Computed values

[optPBE-vdW] monoclinic ZrO2, (110) facet, d_slab = 3.6 Å: electron affinity = 2.85 eV [expt.: ZrO2 (phase not stated): electron affinity = 2.4 eV]
[DFT-HSE06] VY2AsO8 (#119), (100) facet, d_slab = 3.5 Å: calculated energy band gap = 5.32 eV